Simulation summary

Compound; Space group; Method; Magnetic moment [μB/atom]
MgSn2Te3; #164; r2SCAN+rVV10; 0.0
BiLaMnO; #129; HSE; 0.0